First-principles data

Y4MgPt [F-43m] was studied in r2SCAN, where its stiffness coefficient c11 equals 90.4 GPa, its stiffness coefficient c12 equals 38.6 GPa and its stiffness coefficient c44 equals 20.8 GPa. ZrSe [P63/mmc] was studied in r2SCAN, where its stiffness coefficient c11 equals 170 GPa, its stiffness coefficient c12 equals 97.2 GPa, its stiffness coefficient c13 equals 86.5 GPa, its stiffness coefficient c33 equals 252 GPa and its stiffness coefficient c44 equals 133 GPa. ZrMoO4 [I41/amd] was studied in r2SCAN+U, where its stiffness coefficient c11 equals 573 GPa, its stiffness coefficient c12 equals 117 GPa, its stiffness coefficient c13 equals 122 GPa, its stiffness coefficient c33 equals 568 GPa, its stiffness coefficient c44 equals 104 GPa and its stiffness coefficient c66 equals 97.7 GPa. Within r2SCAN, Co3 Mn1 N1 [Pm-3m] is found to have a stiffness coefficient c11 of 412 GPa, a stiffness coefficient c12 of 122 GPa and a stiffness coefficient c44 of 107 GPa.